First-principles data

At the r²SCAN on r²SCAN+rVV10 geometries level, a C atom (bonded to 3 H and Si; one of 2 alike) of intact adsorbed SiMe2(NMe2)2 on clean (-111) face of HfO2 in the monoclinic phase (at a coverage of 0.76/nm²) (remark: at best metastable, as a reacted form is lower) shows a Bader charge of C (ground state) of -0.81 e, a Bader charge of C (with the core hole, counting its charge) of -1.45 e, an adsorbate's gain of Bader electrons with the core hole (which overstates the charge transfer) of 0.11 and a range of the initial-state C 1s shifts over the like atoms (highest less lowest) of 0.35 eV.
At the LC-ωPBE-D3(BJ)/SMD//B3LYP-D4 level, Ge-Ge bond cleavage in GeH(GeH3)(OH)-GeH3 (a cluster model of germanium) by OH⁻ in aqueous solution (3 additional explicit waters, etchant concentration 1 mol/L, direct mechanism with no adduct formation, alternative to the lowest-energy path located) (remark: this method missed its lab check; ωB97M-V's barriers for Ge and SiGe are far above those from measured etch rates) shows a Gibbs energy barrier at 25 °C (largest rise from the reactants or any minimum reached first) of 89.1 kJ/mol.
At the ωB97M-V/C-PCM//B3LYP-D4 level, the aqueous cleavage of the Si-Si bond of Si(SiH3)F2-SiH3 (a cluster model of silicon) by water (helped by HF) (3 further explicit waters, etchant at 1 mol/L, associative path) (remark: this method missed its lab check) shows a Gibbs energy barrier at 25 °C (largest rise from the reactants or any minimum reached first) of 113.5 kJ/mol and a log10 of the Eyring rate per bond in s⁻¹ (25 °C, 1 mol/L of etchant) of -7.1.
According to r²SCAN with HSE06 band edges, interstitial Ni in wurtzite AlN [P63mc] (remark: a lower state may be missing; less sure for a partly filled d or f shell; the host's gap may be too narrow) has a transition level above valence band (+1/0) of 2.71 eV and a transition level below conduction band (+1/0) of 2.89 eV.
At the transition-state theory on r²SCAN+rVV10 level, the reaction Mo(NMe2)4 → C8H23MoN4* + H* (by C-H scission; Mo(NMe2)4 = tetrakis(dimethylamido)molybdenum) on pristine Co(0001) (supercell area 0.84 nm², p_gas = 10 Pa) (remark: this method missed its lab check on sticking probabilities; crowded by its periodic images; with estimated vibrations) shows a Arrhenius activation energy of the reaction from the adsorbed state (250 °C) of 0.63 eV, a log10 of the prefactor of the reaction from the adsorbed state in s⁻¹ (250 °C) of 13.6, a log10 of the rate constant of the reaction from the adsorbed state in s⁻¹ (250 °C) of 7.5, a log10 of the reverse rate constant in s⁻¹ (250 °C) of 2.5 and a log10 of the reaction probability per collision (250 °C) of 0.0.
According to PBEsol + Landauer transport, the structure with 7 atomic layers of bcc tungsten (110) sandwiched between fcc rhodium (111) leads (stacking sequence from the bottom, 6:5:6 surface-cell match, coherency strain at most 2.6%, relative azimuthal rotation of close-packed rows between neighbours 19° then 19°, twin relationship between the leads) (remark: the same calculation in r2SCAN missed its lab check on sharp joins of pure metals; an idealized interface) has a specific resistance of 2.21 fΩ m², a mean electron reflection probability of 83.0 % and a Landauer conductance per area of 0.3762 ×10¹⁵ S/m².
According to ωB97X-D3(BJ), the reactant complex of the gas-phase addition MoO2(acac)2 + H2O → MoO(acac)2(OH)2 (singlet; acac: acetylacetonate) has a H-O distance (bond that the reaction breaks) of 0.97 Å, a H-O Mayer bond order (bond that the reaction breaks) of 0.98, a Mo-O distance (bond that the reaction forms) of 4.04 Å, a Mo-O Mayer bond order (bond that the reaction forms) of 0.02, a H-O distance (bond that the reaction forms) of 3.04 Å and a H-O Mayer bond order (bond that the reaction forms) of 0.00.
At the rev-vdW-DF2 on r²SCAN+rVV10 geometries level, one Ti atom on free-standing monolayer 1H-MoS2 with two S vacancies, one in each face and as close as they can be, at 4% biaxial tension (remark: not checked against measurements; leaving the opening costs more) shows a barrier to pass through the sheet from where it lands of 1.83 eV.
At the r²SCAN level, RuAl2 [I4/mmm, #139] (DFT-r2SCAN optimised crystal structure) (remark: its Fermi surface is small, so slight doping could change this greatly; it has a gap, or nearly one, in some functional, so may be no metal) shows a mean Fermi velocity of 2.82 ×10⁵ m/s.
At the r²SCAN level, an O atom (bonded to 2 In and 2 Zn; 2.84 Å from the defect) at an O vacancy holding two H (charge +2; as one H on metal and a hydroxyl; the missing O was bonded to 1 In, 1 Ga and 2 Zn; nearest metals Ga at 1.8 Å, In at 2.1 Å, Zn at 2.4 Å, Zn at 2.5 Å and In at 3.5 Å) in amorphous InGaZnO4 (cooled at 270 K/ps) (remark: not checked against measurements; a learned potential made the glass; without the cell's charged background, about 0.2 eV higher per unit of positive charge; with the core hole its sign may differ) shows an initial-state O 1s binding-energy shift (relative to its element's mean in the defect-free film) of 0.11 eV and an initial-state O 1s binding-energy shift (relative to the same atom without the defect) of 0.49 eV.
According to HSE, H(i) in sinoite (Si2N2O) (charge 0, spin 1/2, about Cs symmetry, nucleus: O with 2 Si at 1.62 Å, 2.44 Å from the atom with the most spin) (remark: this charge is never the stable one) has a principal ¹⁷O hyperfine value (smallest in size) of -12.3 MHz, a principal ¹⁷O hyperfine value (middle in size) of -12.4 MHz, a principal ¹⁷O hyperfine value (largest in size) of -23.1 MHz and a core-polarization part of the isotropic ¹⁷O hyperfine coupling of 2.41 MHz.
At the r²SCAN level, the γ-line for a rigid shift of 1/6[11-2] on the (111) plane of BeTe [F-43m, #216] (glide set, on the plane adjacent to a pre-existing intrinsic stacking fault, as in twinning) (remark: not checked against measurements) shows a unstable stacking fault energy (relaxed only along the normal, relative to the perfect crystal) of 854 mJ/m², a fraction of the slip at the energy's maximum (relaxed only along the normal) of 0.5, a greatest restoring stress (relaxed only along the normal) of 12.16 GPa and a fault energy after the whole slip (relaxed only along the normal, relative to the perfect crystal) of 23.9 mJ/m².
According to HSE06 on r²SCAN geometries, a Zn atom (bonded to 3 O and 1 H; to 4 O without the defect; 1.75 Å from the defect) at interstitial H (charge -1; as H on metal; nearest metals Zn at 1.6 Å, Zn at 1.7 Å, Zn at 2.2 Å, Zn at 2.8 Å and Zn at 3.2 Å) in amorphous Ga-Zn-O with Ga:Zn = 1:5 (remark: such values missed their lab check; a learned potential made the glass; usually not the lowest form at this charge; includes a lasting rearrangement of the glass) has a quadrupole coupling C_Q of ⁶⁷Zn of 22.2 MHz.
At the B3LYP-D4/C-PCM level, the fifth transition state in the aqueous cleavage of the Si-N bond of Si(NH2)3-NHSiH3 (a cluster model of silicon nitride) by HF with H3PO4 (3 further explicit waters, etchant at 1 mol/L, its parts already together, associative path; at this point: H transfer) shows a Si-N distance (bond to the leaving group) of 1.875 Å and a magnitude of the imaginary frequency of 863 cm-1.
According to scalar-relativistic r²SCAN, an isolated pair of neutral Si and Cd atoms (lowest electronic state found, classical scattering by the repulsive part of the potential, by centre-of-mass energy) (remark: not checked against measurements) has a momentum-transfer cross section (at 100 eV) of 3.76 Å², a momentum-transfer cross section (at 300 eV) of 2.33 Å², a momentum-transfer cross section (at 1000 eV) of 1.18 Å² and a momentum-transfer cross section (at 3000 eV) of 0.567 Å².
At the ωB97M-V//ωB97X-D3(BJ) level, gaseous SiMe(NH2) (name: amido(methyl)silicon) (remark: not checked against measurements) shows a vertical ionization energy of 8.35 eV and an adiabatic ionization energy of 7.93 eV.
According to LAK on r²SCAN geometries, an O atom (bonded to 3 Ga; 3.99 Å from the defect) at interstitial H (charge +1; as a hydroxyl; nearest metals Ga at 2.5 Å, In at 2.7 Å, Zn at 2.7 Å, In at 2.9 Å and Ga at 2.9 Å) in amorphous InGaZnO_x (In/Ga/Zn molar ratio 1/2/1) (remark: such values missed their lab check; a learned potential made the glass) has a quadrupole coupling C_Q of ¹⁷O of 5.39 MHz.
According to PBEsol ΔSCF on r²SCAN+rVV10 geometries, an O atom (bonded to C, and to Zr of the surface) of intact adsorbed acetic acid on clean (-111) face of ZrO2 in the monoclinic phase (at a coverage of 0.75/nm²) (remark: not checked against measurements; at best metastable, as a reacted form is lower) has a core-level O 1s binding-energy shift (relative to O bonded to C in gaseous AcOH) of -1.83 eV.
At the collision-limit rate theory on ωB97M-V//ωB97X-D3(BJ) level, the gas-phase ligand exchange Al(CH3)2Cl + AlH3 → AlH(CH3)Cl + AlH2(CH3) (remark: not checked against measurements; no saddle was found, and the real rate may be far lower; the pair may be trapped as a complex) shows a log10 of an upper bound on the rate constant in cm³ molecule⁻¹ s⁻¹ (100 °C, high-pressure limit) of -9.4, a log10 of an upper bound on the rate constant in cm³ molecule⁻¹ s⁻¹ (200 °C, high-pressure limit) of -9.4, a log10 of an upper bound on the rate constant in cm³ molecule⁻¹ s⁻¹ (300 °C, high-pressure limit) of -9.3 and a log10 of an upper bound on the rate constant in cm³ molecule⁻¹ s⁻¹ (400 °C, high-pressure limit) of -9.3.
According to HSE, P(Te) in paratellurite (TeO2) (remark: not checked against measurements) has a highest stable charge of 1 e and a lowest stable charge of -1 e.
At the RPBE level, Li on Ni's site in Ni [Fm-3m] (remark: this method missed its lab check) shows a relaxation volume of 0.1 Å³, a slope of the formation energy with tensile biaxial strain in the (111) plane of -2 meV/% and a slope of the formation energy with tensile strain under uniaxial stress along [100] of 0 meV/%.
According to BEEF-vdW on rescaled rev-vdW-DF2 geometries, Ag in place of one Mo atom 3.1 Å below the Si-terminated tetragonal MoSi2(112) surface (remark: the same calculation in rev-vdW-DF2 missed its lab check on pure metals) has a substitution energy (Ag taken from solid Ag, Mo returned to solid Mo) of 3.37 eV and a segregation energy (from the like site 5.0 Å deep, negative if this site is favored) of -0.55 eV.
At the rev-vdW-DF2 level, the reaction O2* → 2 O* on Al-terminated RuAl(100) precovered with 16.7 O per nm² (1.07 nm² cell) (remark: not checked against measurements; the surface itself rearranges; the layer rearranges into a lower form than its reference; it may split as it lands; the layer has a lower arrangement that the search missed) shows a reaction energy (each species adsorbed separately) of -8.00 eV.
At the rev-vdW-DF2 level, the reaction Rh(CH2CHCH2)2* → Rh(CH2CHCH2)(CH2CHCH)* + H* on Rh(111) (remark: this method puts whole depositions too far uphill) shows a reaction energy (each species adsorbed separately) of -0.50 eV.
According to optB86b-vdW, 5-layer MoS2 with AbA BcB AbA BaB AcA stacking (stacking listed bottom to top, anions in uppercase) (remark: not checked against measurements) has a lattice constant (fixed at the lone layer's) of 3.161 Å, an interlayer binding energy (per interface) of 25.25 meV/Å², an electrostatic potential step (vacuum above minus below) of -59.2 mV and an out-of-plane 2D polarization (positive upward) of -0.524 pC/m.
At the PBE0-D3(BJ)//ωB97X-D3(BJ) level, the gas-phase dissociative ionization e⁻ + FeCpH(CO)2 → FeCpH(CO) + CO⁺ + 2 e⁻ (remark: not checked against measurements; the double hybrid and the other functionals disagree) shows a thermochemical threshold energy at 0 K of 15.69 eV.
According to transition-state theory on optB88-vdW//r²SCAN+rVV10, SiCl4 adsorbed on pristine Ge(100) with tilted dimers in a p(2×2) arrangement (1.28 nm² supercell) (remark: not checked against measurements) has a Arrhenius activation energy of molecular desorption (250 °C) of 0.41 eV, a log10 of the rate constant of molecular desorption in s⁻¹ (150 °C) of 10.6, a log10 of the rate constant of molecular desorption in s⁻¹ (250 °C) of 11.6, a log10 of the rate constant of molecular desorption in s⁻¹ (350 °C) of 12.2 and a log10 of the rate constant of molecular desorption in s⁻¹ (450 °C) of 12.7.
At the r²SCAN-D4//ωB97X-D3(BJ) level, the gas-phase dissociative electron attachment e⁻ + SiH2(NMe2)2 → SiH(NMe2)2⁻ + H (remark: not checked against measurements) shows a thermochemical threshold energy at 0 K of 2.82 eV.
At the rev-vdW-DF2//r²SCAN+rVV10 level, the etch step CH3F(g) → CH3 (on 1 O) + F (on 2 In) (CH3F breaking its C-F bond) on In2O3(111) (bixbyite, Ia-3, clean surface) (1.78 nm² surface cell) (remark: not checked against measurements) shows an activation barrier (from the adsorbed state) of 1.57 eV, a transition-state energy (relative to the separated reactants) of 1.01 eV and a reverse barrier of 2.94 eV.
At the rev-vdW-DF2 with HSE06 band edges level, As(Ga) in zinc blende GaP [F-43m, #216] (Δμi = 0 for all elements, relative to the elemental phases) (remark: not checked against measurements) shows a formation energy with Fermi level in mid gap of 2.45 eV and a most stable charge with Fermi level in mid gap of 0.00 e.
At the ωB97X-D3(BJ) level, gaseous TiHCl⁻ (quartet, anion of: chlorohydridotitanium) (remark: a ground state's spin is unsure) shows a Ti-H distance of 1.884 Å, a Ti-Cl distance of 2.398 Å and a Cl-Ti-H angle of 147 degrees.
At the binary-encounter-Bethe (BEB) theory on Hartree-Fock orbitals with an ωB97M-V threshold level, gaseous CoCl2Br (name: bromodichlorocobalt) (remark: not checked against measurements; Hartree-Fock's electronic state may differ from DFT's) shows a total electron-impact ionization cross section at 100 eV of 11.6 Å², a total electron-impact ionization cross section at 200 eV of 9.19 Å², a total electron-impact ionization cross section at 500 eV of 5.47 Å² and a total electron-impact ionization cross section at 1000 eV of 3.35 Å².